Relaxed structures from a DFT study of the reaction SiH3CH3* → SiH2CH3* + H* on Si-terminated Mo3Si(110) precovered with 17.0 O per nm²

They can include metastable forms and reference structures, such as a clean host or a free molecule. Learned potentials proposed many of the starting structures, and made any amorphous part.

A slab (Mo48O23Si24), relaxed in rev-vdW-DF2 with the first 32 atoms held:
95
Lattice="11.9807 0 0 -3.9936 11.2955 0 0 0 25" pbc="T T F"
Si 5.99 0 6
Si 9.984 1.412 6
Si 1.997 2.824 6
Si 5.99 4.236 6
Si -1.997 5.648 6
Si 1.997 7.06 6
Si 5.99 8.472 6
Si -1.997 9.884 6
Mo 0.499 0.706 6.865
Mo 3.494 0.706 6.865
Mo -0.499 3.53 6.865
Mo 8.486 3.53 6.865
Mo 4.493 6.354 6.865
Mo 7.488 6.354 6.865
Mo 0.499 9.178 6.865
Mo 3.494 9.178 6.865
Mo 7.987 0.706 7.729
Mo 5.99 2.118 7.729
Mo 3.994 3.53 7.729
Mo 1.997 4.942 7.729
Mo 0 6.354 7.729
Mo -1.997 7.766 7.729
Mo 7.987 9.178 7.729
Mo 5.99 10.589 7.729
Mo 1.498 2.118 8.594
Mo 10.483 2.118 8.594
Mo 6.489 4.942 8.594
Mo 9.485 4.942 8.594
Mo 2.496 7.766 8.594
Mo 5.491 7.766 8.594
Mo -1.498 10.589 8.594
Mo 1.498 10.589 8.594
Si 3.996 5.644 9.34
Si 7.982 11.254 9.344
Si 7.971 2.794 9.421
Si 0.019 4.311 9.413
Si 8.028 7.08 9.433
Si 4.03 1.39 9.451
Si -0.056 8.46 9.459
Si 4.052 9.953 9.454
Mo 6.572 0.76 10.41
Mo 2.576 3.575 10.352
Mo 9.494 0.603 10.476
Mo 5.452 3.517 10.507
Mo 1.528 6.25 10.453
Mo -1.405 6.401 10.45
Mo -2.564 9.139 10.503
Mo 6.469 9.249 10.46
Mo 0.083 2.176 10.927
Mo 1.984 9.219 10.914
Mo 4.027 7.76 10.977
Mo 2.029 0.664 11.122
Mo 9.997 3.5 11.068
Mo 8.067 4.889 11.066
Mo 6.03 6.33 11.067
Mo 0.066 10.518 11.398
O 11.008 0.778 12.046
Mo 8.163 7.389 12.044
Mo 4.25 1.874 12.06
Mo 7.712 2.243 12.059
Mo 0.402 4.62 12.094
O 5.093 4.91 12.065
Mo -0.107 7.877 12.128
O 2.858 6.342 12.17
O -2.881 10.462 12.26
Mo 3.34 4.314 12.552
O 3.077 8.814 12.592
Mo 4.446 10.418 12.582
Mo 7.106 10.056 12.682
O 8.686 5.511 13.046
O 2.439 1.314 13.128
O 9.532 2.719 13.073
Si -1.712 5.93 13.066
O 4.88 0.242 13.172
O 6.556 6.664 13.199
Si -2.173 9.022 13.161
O -0.651 9.662 13.202
Si 1.165 2.357 13.271
Si 5.241 7.588 13.315
Si 6.472 0.448 13.473
Si 10.498 1.49 13.517
Si 2.616 7.425 13.461
O 4.468 3.074 13.741
O 1.753 3.851 13.711
O -0.647 4.936 13.77
O 1.091 7.441 13.823
O -1.561 7.463 13.777
O 8.289 8.799 13.818
O 5.632 9.109 13.754
O 9.772 0.129 13.986
Si 6.116 3.549 14.018
O 6.805 1.967 14.129
O -0.062 1.828 14.273
O 3.98 7.112 14.33
O 3.263 10.617 14.285
